Computed values

| Compound | Space group | Functional | Result |
|---|---|---|---|
| SrCa | Pmma | r2SCAN | unscreened plasma energy of free electrons 1.46 eV; least unscreened plasma energy over polarisations 1.26 eV; lowest plasmon 4.42 eV; width of clear window above plasmon 0.00 eV; plasmonic quality −ε1/ε2 at 633 nm 0.72; sunlight absorbed by an opaque piece 41 % |
| AlCu | C2/m | r2SCAN | unscreened plasma energy of free electrons 6.52 eV; least unscreened plasma energy over polarisations 5.96 eV; lowest plasmon 16.91 eV; plasmonic quality −ε1/ε2 at 633 nm 0.16; sunlight absorbed by an opaque piece 31 %; daylight through a 10 nm film 10 % |
| Cu3Pt2Pd3 | Immm | r2SCAN | unscreened plasma energy of free electrons 5.30 eV; least unscreened plasma energy over polarisations 4.68 eV; plasmonic quality −ε1/ε2 at 633 nm 0.78; sunlight absorbed by an opaque piece 28 %; daylight through a 10 nm film 23 %; width of hyperbolic range 0.00 eV |
| Ba4Pt3Au | Pmm2 | r2SCAN | unscreened plasma energy of free electrons 2.97 eV; least unscreened plasma energy over polarisations 2.37 eV; lowest plasmon 8.48 eV; sunlight absorbed by an opaque piece 58 %; daylight through a 10 nm film 31 %; width of hyperbolic range 0.00 eV |